{"compound": "an isolated pair of neutral Cr and Zr atoms", "system": "lowest electronic state found, the interaction energy over the bare nuclei's repulsion", "method": "scalar-relativistic r2SCAN", "remark": "not checked against measurements; r2SCAN's free Zr atom has a configuration that isn't the lowest in CCSD(T)", "screening function (1.5 Å apart)": 0.000546, "screening function (1.6 Å apart)": 0.000216, "screening function (1.8 Å apart)": -6.74e-05, "screening function (2 Å apart)": -0.000156}
{"compound": "two-atom system of uncharged Fe and Sb in free space", "system": "pair potential normalized to the Coulomb repulsion of the bare nuclei, lowest electronic state obtained", "method": "scalar-relativistic r2SCAN", "remark": "not checked against measurements", "screening function (0.3 Å apart)": 0.131, "screening function (0.35 Å apart)": 0.103, "screening function (0.4 Å apart)": 0.0826, "screening function (0.45 Å apart)": 0.0671, "screening function (0.5 Å apart)": 0.0540, "screening function (0.6 Å apart)": 0.0345}
{"compound": "two-atom system of uncharged Ca and Nb in free space", "system": "pair potential normalized to the Coulomb repulsion of the bare nuclei, lowest electronic state obtained", "method": "scalar-relativistic r2SCAN", "remark": "not checked against measurements", "screening function (0.25 Å apart)": 0.185, "screening function (0.3 Å apart)": 0.147, "screening function (0.35 Å apart)": 0.119, "screening function (0.4 Å apart)": 0.0935, "screening function (0.45 Å apart)": 0.0751, "screening function (0.5 Å apart)": 0.0615}
{"compound": "two-atom system of uncharged Pd and Sb in free space", "system": "pair potential normalized to the Coulomb repulsion of the bare nuclei, lowest electronic state obtained", "method": "scalar-relativistic r2SCAN", "remark": "not checked against measurements", "screening function (2.4 Å apart)": -0.000149}
{"compound": "two-atom system of uncharged Mg and Fe in free space", "system": "pair potential normalized to the Coulomb repulsion of the bare nuclei, lowest electronic state obtained", "method": "scalar-relativistic r2SCAN", "remark": "not checked against measurements", "screening function (1.6 Å apart)": 0.00167, "screening function (1.8 Å apart)": 0.000729, "screening function (2 Å apart)": 0.000153, "screening function (2.2 Å apart)": -0.000169, "screening function (2.4 Å apart)": -0.000314}
{"compound": "two-atom system of uncharged Rb and In in free space", "system": "pair potential normalized to the Coulomb repulsion of the bare nuclei, lowest electronic state obtained", "method": "scalar-relativistic r2SCAN", "remark": "not checked against measurements", "screening function (0.3 Å apart)": 0.123, "screening function (0.35 Å apart)": 0.0983, "screening function (0.4 Å apart)": 0.0791, "screening function (0.45 Å apart)": 0.0627, "screening function (0.5 Å apart)": 0.0507, "screening function (0.6 Å apart)": 0.0348}
{"compound": "two-atom system of uncharged Ar and Br in free space", "system": "pair potential normalized to the Coulomb repulsion of the bare nuclei, lowest electronic state obtained", "method": "scalar-relativistic r2SCAN", "remark": "not checked against measurements", "screening function (1.8 Å apart)": 0.00132, "screening function (2 Å apart)": 0.000714, "screening function (2.2 Å apart)": 0.000364, "screening function (2.4 Å apart)": 0.000172, "screening function (2.6 Å apart)": 7.2e-05, "screening function (2.8 Å apart)": 2.27e-05}
{"compound": "an isolated pair of neutral Li and Ga atoms", "system": "lowest electronic state found, the interaction energy over the bare nuclei's repulsion", "method": "scalar-relativistic r2SCAN", "remark": "not checked against measurements", "screening function (0.7 Å apart)": 0.0394, "screening function (0.8 Å apart)": 0.0277, "screening function (0.9 Å apart)": 0.0199, "screening function (1 Å apart)": 0.0147, "screening function (1.1 Å apart)": 0.0110, "screening function (1.2 Å apart)": 0.00836}
{"compound": "two-atom system of uncharged Li and Al in free space", "system": "pair potential normalized to the Coulomb repulsion of the bare nuclei, lowest electronic state obtained", "method": "scalar-relativistic r2SCAN", "remark": "not checked against measurements", "screening function (1.2 Å apart)": 0.0176, "screening function (1.3 Å apart)": 0.0141, "screening function (1.4 Å apart)": 0.0111, "screening function (1.5 Å apart)": 0.00849, "screening function (1.6 Å apart)": 0.00627, "screening function (1.8 Å apart)": 0.00283}
{"compound": "two-atom system of uncharged Na and Sb in free space", "system": "pair potential normalized to the Coulomb repulsion of the bare nuclei, lowest electronic state obtained", "method": "scalar-relativistic r2SCAN", "remark": "not checked against measurements", "screening function (1.1 Å apart)": 0.00856, "screening function (1.2 Å apart)": 0.00614, "screening function (1.3 Å apart)": 0.00449, "screening function (1.4 Å apart)": 0.00336, "screening function (1.5 Å apart)": 0.00255, "screening function (1.6 Å apart)": 0.00196}
{"compound": "two-atom system of uncharged Cl and Ca in free space", "system": "pair potential normalized to the Coulomb repulsion of the bare nuclei, lowest electronic state obtained", "method": "scalar-relativistic r2SCAN", "remark": "not checked against measurements", "screening function (1 Å apart)": 0.0171, "screening function (1.1 Å apart)": 0.0125, "screening function (1.2 Å apart)": 0.00943, "screening function (1.3 Å apart)": 0.00709, "screening function (1.4 Å apart)": 0.00498, "screening function (1.5 Å apart)": 0.00328}
{"compound": "two-atom system of uncharged Co and Ba in free space", "system": "pair potential normalized to the Coulomb repulsion of the bare nuclei, lowest electronic state obtained", "method": "scalar-relativistic r2SCAN", "remark": "not checked against measurements; r2SCAN's free Co atom has a configuration that isn't the lowest in CCSD(T)", "screening function (1 Å apart)": 0.00657, "screening function (1.1 Å apart)": 0.00434, "screening function (1.2 Å apart)": 0.00286, "screening function (1.3 Å apart)": 0.00185, "screening function (1.4 Å apart)": 0.00116, "screening function (1.5 Å apart)": 0.000674}